According to MVS, Ca<sub>3</sub>Hf<sub>2</sub>Te<sub>7</sub> [I4/mmm, tetragonal] has a theoretical VBM–CBM gap of 0.00 eV.
According to r2SCAN, In<sub>2</sub>O [P-3m1, trigonal] has a theoretical VBM–CBM gap of 0.00 eV.
At the WC level, Y<sub>4</sub>Sb<sub>3</sub>S [Pmm2, orthorhombic] shows a theoretical VBM–CBM gap of 0.00 eV.
At the PBEsol level, Pb7STe6 [R-3m] (at 4 GPa) shows a theoretical VBM–CBM gap of 0.34 eV.
According to revTPSS, PtCo<sub>3</sub>Al<sub>4</sub> [P4/mmm, tetragonal] has a theoretical VBM–CBM gap of 0.00 eV.
At the PBEsol level, VRu<sub>3</sub> [P6<sub>3</sub>/mmc, hexagonal] (shear strain of +5.4% between the [0001] and [11-20] directions) shows a theoretical VBM–CBM gap of 0.00 eV.
At the HSE06+D3(BJ) level, ordered W₀.₅Mo₀.₅AsBr [P3m1] (+2% biaxial strain parallel to (0001), zero out-of-plane strain) shows a theoretical VBM–CBM gap of 1.07 eV.
At the HISS level, USiS [P4/nmm] (+0.8% biaxial strain in the (001) plane) shows a theoretical VBM–CBM gap of 0.00 eV.
At the TASK level, RaBi<sub>2</sub>O<sub>6</sub> [P-31m, trigonal] (at the lattice parameters of RaSb<sub>2</sub>O<sub>6</sub>) shows a theoretical VBM–CBM gap of 3.03 eV.
According to PBEsol, IrCuZnGa [I-4m2, tetragonal] has a theoretical VBM–CBM gap of 0.00 eV.
At the MS-PBEl level, Nb<sub>3</sub>W<sub>5</sub> [Im-3m, cubic] (-3.6% biaxial strain parallel to (001), zero out-of-plane strain) shows a theoretical VBM–CBM gap of 0.00 eV.
At the vdW-DF3-opt1 level, Bi<sub>2</sub>Sn<sub>3</sub>Sb<sub>6</sub> [R3m, rhombohedral] (at p = 1 GPa) shows a theoretical VBM–CBM gap of 0.00 eV.
According to HSE06, ordered Sc<sub>0.5</sub>Ga<sub>0.5</sub>YN<sub>2</sub> [Cmmm, orthorhombic] has a theoretical VBM–CBM gap of 1.68 eV.
At the HSE06 level, Pb5CdSn2S8 [Cm] (on the lattice of Pb5CdSn2Se8) shows a theoretical VBM–CBM gap of 1.66 eV.
According to HSE06, MgZn<sub>5</sub>Se<sub>6</sub> [R32, rhombohedral] has a theoretical VBM–CBM gap of 1.61 eV.
At the r2SCAN level, CaLaSe<sub>2</sub> [P4/mmm, tetragonal] (biaxial ε<sub>∥</sub> = -1.5%, (001) plane) shows a theoretical VBM–CBM gap of 0.00 eV.
At the PBEsol+D3(BJ) level, ordered Mg<sub>0.25</sub>Cd<sub>0.25</sub>Hg<sub>0.5</sub>S [P4mm, tetragonal] shows a theoretical VBM–CBM gap of 0.00 eV.
According to r2SCAN, Cs2CuBrCl6 [I4/mmm] has a theoretical VBM–CBM gap of 0.77 eV.
According to r2SCAN+SOC, Ta<sub>8</sub>Ru<sub>3</sub>Zn [P4/mmm, tetragonal] (at p = 4 GPa) has a theoretical VBM–CBM gap of 0.00 eV.
At the LDA (VWN) level, WPdNi6 [P4/mmm] shows a theoretical VBM–CBM gap of 0.00 eV.
According to LDA, Sc2SSe2 [R3m] has a theoretical VBM–CBM gap of 1.23 eV.
According to LDA, triclinic CaGe<sub>2</sub>O<sub>5</sub> has a theoretical VBM–CBM gap of 2.66 eV.
At the v2-sregTM level, SrLaRu<sub>2</sub>Ge<sub>2</sub> [P4mm, tetragonal] (shear strain of +6.75% between the [100] and [001] directions) shows a theoretical VBM–CBM gap of 0.00 eV.
At the HSE12s level, ordered Mg<sub>0.5</sub>Cd<sub>0.5</sub>Se [P4/mmm, tetragonal] shows a theoretical VBM–CBM gap of 0.52 eV.